hexagonal YGaO₃ (space group P6₃cm) by the study of doping limits (r2SCAN, against HSE06's band edges) => p-type Fermi-level pinning energy above the valence-band maximum 1.71 eV
hexagonal Zr₆NiAl₂ (21-31) (space group P-62m), NSP calculation by r2SCAN => surface energy γ 1.89 J/m2
monoclinic Cu₂MgSiTeSe₃ (space group Cm) by r2SCAN => volume 23.2 Å3/atom
cubic Cd₃BeSe₄ (space group P-43m), lithium-on-cadmium substitution by r2SCAN+rVV10, against HSE06's band edges => acceptor ionization energy ΔEA from the valence band edge 0.34 eV, energy separation between the deepest defect level and the nearest band edge 0.34 eV
tetragonal CaPb₇ (space group P4/mmm) by r2SCAN => magnetization M 0.00 μ_B/atom
trigonal SrAlSiH (11-20) (space group P3m1) by r2SCAN+rVV10 => surface energy γ 1.13 J/m2
monoclinic In₅As₃Se₃ (space group Cm), carriers: holes by HSE06 with spin-orbit coupling where it matters, at 300 K => m*_DOS,h (HSE06) 0.48 m₀
cubic Pd₃Ag₂S (211) (space group P4₁32) by r2SCAN => ΔE_OH* (r2SCAN) -0.13 eV, ΔE_OOH* (r2SCAN) 3.20 eV, OH adsorption energy minus OOH adsorption energy with the r2SCAN meta-GGA functional -3.328 eV
rhombohedral Nb₃C₂ (space group R-3m) by r2SCAN => magnetization M 0.00 μ_B/atom
MgZnS2 (space group I-42d) by HSE06 => computed bandgap energy 3.95 eV
HfTa2N (space group P4/nmm), dilute Au solute by r2SCAN => solution enthalpy ΔH_sol of gold 0.26 eV, enthalpy of solution of Au at saturation 0.86 eV, lattice volume change per dissolved gold atom -2.2 Å³
ScTe5 (space group Cmcm) by r2SCAN => formation energy per atom -0.55 eV per atom